Computed values

amorphous HfO2 with 6.7 OH per nm², reaction [C4H9S]* + HfCpCl3 → Cl* + [C4H9S]Hf(C5H5)Cl2 (HfCpCl3 = trichloro(cyclopentadienyl)hafnium) at a full inhibitor layer of butanethiol (bound by BuSH + OH* → C4H9S* + H2O; 3.3 per nm²), less one molecule per cell,, 1.19 nm² cell by rev-vdW-DF2//r²SCAN+rVV10 (remark: not checked against measurements; an unconfirmed saddle; one patch of a glass that a learned potential made) -> apparent activation energy relative to the separated reactants -0.10 eV, energy barrier with respect to the adsorbed state 1.19 eV
TiN(100) (clean surface), reaction [C2H6N]* + Ru(cymene)(chd) → [C2H6N]Ru(cymene)* + chd (Ru(cymene)(chd) = (1,3-cyclohexadiene)(p-cymene)ruthenium) at a full inhibitor layer of bis(dimethylamino)dimethylsilane (bound by SiMe2(NMe2)2 → SiC4H12N* + C2H6N*; 1.1 per nm²), simulation cell cross-section 1.78 nm² by rev-vdW-DF2//r²SCAN+rVV10 (remark: not checked against measurements; from a constrained structure, not a true saddle) -> apparent activation energy relative to the separated reactants 2.20 eV, energy barrier with respect to the adsorbed state 2.90 eV
OH-terminated amorphous SiO2 (4.1 OH nm⁻²), reaction C2F3O2* + H2O → CF3COOH + OH* at a full inhibitor layer of CF3COOH (bound by CF3COOH + OH* → C2O2F3* + H2O; 3.4 per nm²), 10 Pa gas pressure, 1.45 nm² cell by transition-state theory on rev-vdW-DF2//r²SCAN+rVV10 (remark: r2SCAN+rVV10 missed its lab check on layers' densities and losses; an unconfirmed saddle; one patch of a glass that a learned potential made; the loss may only thin the layer; the slab has a lower form; with estimated vibrations) -> log10 of the net turnover frequency in s⁻¹ at 150 °C, neglecting competing reactions -0.5, log10 of the net turnover frequency in s⁻¹ at 250 °C, neglecting competing reactions 0.2, log10 of the net turnover frequency in s⁻¹ at 350 °C, neglecting competing reactions 0.7, log10 of the net turnover frequency in s⁻¹ at 450 °C, neglecting competing reactions 1.1
pristine W(110), reaction [C4H9S]* + MoCp2H2 → H* + [C4H9S]MoH(C5H5)2 (MoCp2H2 = bis(cyclopentadienyl)dihydridomolybdenum) at a full inhibitor layer of butanethiol (bound by BuSH → C4H9S* + ½ H2; 6.1 per nm²), less one molecule per cell,, 10 Pa gas pressure, 1.48 nm² cell by transition-state theory on r²SCAN+rVV10 (remark: not checked against measurements; from a constrained structure, not a true saddle; other bonds change too; the reference layer relaxed to a lower form; the top may be a constrained point on the way into the layer; with estimated vibrations) -> log10 of the net turnover frequency in s⁻¹ at 150 °C, neglecting competing reactions -32.0, log10 of the net turnover frequency in s⁻¹ at 250 °C, neglecting competing reactions -26.1, log10 of the net turnover frequency in s⁻¹ at 350 °C, neglecting competing reactions -22.0